According to DFT (r2SCAN), ScPtPdIn [F-43m] (-1.2% biaxial strain in the (111) plane) has a cell parameter a of 6.506 angstrom, a crystallographic density D$_{x}$ of 11.13 g/cm³, an average nearest-neighbour interatomic distance of 2.802 angstrom, a shortest Pd–neighbor distance in the first coordination shell of 2.800 angstrom, a distance from palladium to the furthest atom in its first coordination sphere of 2.867 angstrom and a perpendicular strain ε$_{⊥}$ along the (111) normal of 1.050 %.
At the DFT (r2SCAN) level, ZrAuCu4 [F-43m] shows a cell parameter a of 6.920 angstrom, a crystallographic density D$_{x}$ of 10.87 g/cm³, an average nearest-neighbour interatomic distance of 2.582 angstrom, a shortest Cu–neighbor distance in the first coordination shell of 2.439 angstrom and a distance from copper to the furthest atom in its first coordination sphere of 2.454 angstrom.
According to DFT (PBEsol), Al2PSb [R3m] has a cell parameter a of 4.103 angstrom, a lattice constant c of 40.39 angstrom, a crystallographic density D$_{x}$ of 3.498 g/cm³, an average nearest-neighbour interatomic distance of 2.463 angstrom, a shortest P–neighbor distance in the first coordination shell of 2.369 angstrom and a distance from phosphorus to the furthest atom in its first coordination sphere of 2.465 angstrom.
At the DFT (r2SCAN) level, orthorhombic Ga$_{3}$AlRb$_{4}$Si$_{2}$Ge$_{2}$ [Imm2, orthorhombic] (+2.4% uniaxial strain along [001]) shows a cell parameter a of 4.207 angstrom, a b lattice parameter of 23.11 angstrom, a lattice constant c of 7.495 angstrom, a crystallographic density D$_{x}$ of 3.552 g/cm³, an average nearest-neighbour interatomic distance of 2.892 angstrom and a shortest Rb–neighbor distance in the first coordination shell of 3.774 angstrom.
At the DFT (r2SCAN) level, monoclinic Al$_{3}$Ti$_{6}$C$_{2}$N [Cm, monoclinic] (+1.2% biaxial strain in the (010) plane) shows a cell parameter a of 5.304 angstrom, a b lattice parameter of 9.033 angstrom, a lattice constant c of 7.157 angstrom, a crystallographic density D$_{x}$ of 4.060 g/cm³, an average nearest-neighbour interatomic distance of 2.288 angstrom and a shortest C–neighbor distance in the first coordination shell of 2.092 angstrom.
At the DFT (r2SCAN) level, rhombohedral Ga$_{7}$PAs$_{6}$ [R3m, rhombohedral] shows a cell parameter a of 3.985 angstrom, a lattice constant c of 68.32 angstrom, a crystallographic density D$_{x}$ of 5.134 g/cm³ and an average nearest-neighbour interatomic distance of 2.431 angstrom.
According to HSE06+D3, rhombohedral AgCaSeCl [R$\bar{3}$m, rhombohedral] (+3% biaxial strain in the (0001) plane) has a cell parameter a of 4.401 angstrom, a lattice constant c of 35.41 angstrom, a crystallographic density D$_{x}$ of 4.402 g/cm³, an average nearest-neighbour interatomic distance of 2.761 angstrom, a shortest Se–neighbor distance in the first coordination shell of 2.719 angstrom and a distance from selenium to the furthest atom in its first coordination sphere of 3.002 angstrom.
According to DFT (r2SCAN), tetragonal TiScGe [P4/nmm, tetragonal] has a cell parameter a of 3.901 angstrom, a lattice constant c of 7.296 angstrom, a crystallographic density D$_{x}$ of 4.950 g/cm³, an average nearest-neighbour interatomic distance of 2.764 angstrom and an average distance between Ge and its 9 nearest neighbours of 2.789 angstrom.
According to r2SCAN+D3(BJ), trigonal GeGaSbS [P3m1, trigonal] has a cell parameter a of 3.880 angstrom, a lattice constant c of 7.907 angstrom, a crystallographic density D$_{x}$ of 4.770 g/cm³, an average nearest-neighbour interatomic distance of 2.458 angstrom and an average distance between S and its 3 nearest neighbours of 2.415 angstrom.
According to DFT (r2SCAN), monoclinic In$_{6}$P$_{4}$SbAs [Cm, monoclinic] (-1.5% biaxial strain in the (010) plane) has a cell parameter a of 21.88 angstrom, a b lattice parameter of 4.323 angstrom, a lattice constant c of 7.299 angstrom, a crystallographic density D$_{x}$ of 5.149 g/cm³, an average nearest-neighbour interatomic distance of 2.565 angstrom and a shortest Sb–neighbor distance in the first coordination shell of 2.723 angstrom.
At the DFT (r2SCAN) level, cubic Al$_{3}$Rh [Pm$\bar{3}$m, cubic] shows a cell parameter a of 3.842 angstrom, a crystallographic density D$_{x}$ of 5.383 g/cm³ and an average nearest-neighbour interatomic distance of 2.717 angstrom.
According to DFT (PBEsol), tetragonal Ge$_{3}$Si$_{5}$ [P$\bar{4}$m2, tetragonal] (+3.6% biaxial strain in the (110) plane) has a cell parameter a of 3.915 angstrom, a lattice constant c of 11.39 angstrom, a crystallographic density D$_{x}$ of 3.416 g/cm³, an average nearest-neighbour interatomic distance of 2.415 angstrom, a shortest Si–neighbor distance in the first coordination shell of 2.395 angstrom and a distance from silicon to the furthest atom in its first coordination sphere of 2.432 angstrom.
According to DFT (r2SCAN), tetragonal B$_{2}$NP [I$\bar{4}$2d, tetragonal] (at 6 GPa) has a cell parameter a of 4.084 angstrom, a lattice constant c of 8.056 angstrom, a crystallographic density D$_{x}$ of 3.293 g/cm³, an average nearest-neighbour interatomic distance of 1.701 angstrom, a shortest B–neighbor distance in the first coordination shell of 1.629 angstrom and a distance from boron to the furthest atom in its first coordination sphere of 1.629 angstrom.
When unstrained WS2 (hexagonal, P63/mmc) is measured, the density is 7.5 g/cm³ (298 K). When unstrained WS2 (tungstenite, P63/mmc) is measured, a = 3.18 Å. At the r2SCAN+D3(BJ) level, 2H-tungsten disulfide (+2% uniaxial strain along [11-20]) shows a cell parameter a of 3.174 angstrom, a lattice constant c of 12.36 angstrom, a crystallographic density D$_{x}$ of 7.546 g/cm³, an average nearest-neighbour interatomic distance of 2.399 angstrom, a shortest S–neighbor distance in the first coordination shell of 2.399 angstrom and a distance from sulfur to the furthest atom in its first coordination sphere of 2.416 angstrom.
At the DFT (r2SCAN) level, La2MnZnN [P4/mmm] shows a cell parameter a of 5.289 angstrom, a lattice constant c of 3.814 angstrom, a crystallographic density D$_{x}$ of 6.415 g/cm³ and an average nearest-neighbour interatomic distance of 2.473 angstrom.
According to hybrid DFT (HSE06), orthorhombic BiAlO$_{4}$ [Cmmm, orthorhombic] has a cell parameter a of 6.439 angstrom, a b lattice parameter of 6.540 angstrom, a lattice constant c of 3.142 angstrom, a crystallographic density D$_{x}$ of 7.529 g/cm³, an average nearest-neighbour interatomic distance of 1.943 angstrom and an average distance between Bi and its 6 nearest neighbours of 2.074 angstrom.
Measurements on ZnO (P63mc) find a density of 5.61 g/cm³ (bulk). According to DFT (r2SCAN), rhombohedral ZnO (zinc oxide) [R3m, rhombohedral] has a cell parameter a of 3.236 angstrom, a lattice constant c of 23.58 angstrom, a crystallographic density D$_{x}$ of 5.686 g/cm³, an average nearest-neighbour interatomic distance of 1.976 angstrom, a shortest Zn–neighbor distance in the first coordination shell of 1.975 angstrom and a distance from zinc to the furthest atom in its first coordination sphere of 1.981 angstrom.
At the DFT (PBEsol) level, YFe2GeSi [I4mm] shows a cell parameter a of 3.937 angstrom, a lattice constant c of 9.644 angstrom, a crystallographic density D$_{x}$ of 6.693 g/cm³, an average nearest-neighbour interatomic distance of 2.412 angstrom, a shortest Si–neighbor distance in the first coordination shell of 2.232 angstrom and a distance from silicon to the furthest atom in its first coordination sphere of 2.232 angstrom.
Experimentally, unstrained La2CuO4 (Cmce) has a density of 7.03 g/cm³ (single crystal, annealed in N2). Experimentally, unstrained La2CuO4 (K2NiF4 type, I4/mmm) has a = 3.77, c = 13.25 Å. At the DFT (r2SCAN) level, T′-phase lanthanum cuprate (+1% biaxial strain in the (110) plane) shows a cell parameter a of 4.001 angstrom, a lattice constant c of 12.75 angstrom, a crystallographic density D$_{x}$ of 6.596 g/cm³, an average nearest-neighbour interatomic distance of 2.218 angstrom, a shortest Cu–neighbor distance in the first coordination shell of 2.001 angstrom and a distance from copper to the furthest atom in its first coordination sphere of 2.001 angstrom.
In experiments on unstrained Cu4Ti3 (tetragonal, I4/mmm), a = 3.13, c = 19.94 Å. According to DFT (r2SCAN), tetragonal Cu$_{4}$Ti$_{3}$ [I4/mmm, tetragonal] (+1% uniaxial strain along [001]) has a cell parameter a of 3.104 angstrom, a lattice constant c of 19.97 angstrom, a crystallographic density D$_{x}$ of 6.866 g/cm³, an average nearest-neighbour interatomic distance of 2.573 angstrom, a shortest Cu–neighbor distance in the first coordination shell of 2.533 angstrom and a distance from copper to the furthest atom in its first coordination sphere of 3.104 angstrom.
Experimentally, ZnGeAs2 (I-42d) has a = 5.672, c = 11.153 Å (chalcopyrite, 298 K) and a density of 5.32 g/cm³ (chalcopyrite). According to hybrid DFT (HSE06), chalcopyrite zinc germanium arsenide has a cell parameter a of 5.700 angstrom, a lattice constant c of 11.22 angstrom, a crystallographic density D$_{x}$ of 5.246 g/cm³, an average nearest-neighbour interatomic distance of 2.449 angstrom and an average distance between Zn and its 4 nearest neighbours of 2.468 angstrom.
According to DFT (r2SCAN), MgYPdAu [F-43m] has a cell parameter a of 6.806 angstrom, a crystallographic density D$_{x}$ of 8.776 g/cm³ and an average nearest-neighbour interatomic distance of 2.947 angstrom.
According to DFT (r2SCAN), tetragonal ZnYPO [P4/nmm, tetragonal] has a cell parameter a of 3.882 angstrom, a lattice constant c of 8.669 angstrom, a crystallographic density D$_{x}$ of 5.115 g/cm³ and an average nearest-neighbour interatomic distance of 2.344 angstrom.
At the DFT (r2SCAN) level, RbTlS [P3m1] shows a cell parameter a of 4.335 angstrom, a lattice constant c of 6.364 angstrom, a crystallographic density D$_{x}$ of 5.162 g/cm³, an average nearest-neighbour interatomic distance of 2.985 angstrom and an average distance between Rb and its 3 nearest neighbours of 3.200 angstrom.